First-principles data

r2SCAN+rVV10 gives a polar o-phase (Pca21) Hf0.5Zr0.5O2 (010) film with 6 layers of metal ions and vacuum on both sides (polar axis c, Hf and Zr in alternate planes, with 1 HCl taken up on each face per 27 Å² cell) (remark: not checked against measurements) a surface energy (mean of both faces, relative to the crystal and free HCl at 0 K) of 0.9 J/m², an energy relative to the bulk monoclinic (P21/c) phase and free HCl at 0 K of 275.3 meV per cation, an energy of the crystal that it was cut from relative to the bulk monoclinic (P21/c) phase of 38.7 meV per cation and an energy change from the bare film (per HCl taken up, negative if favorable) of -2.230 eV.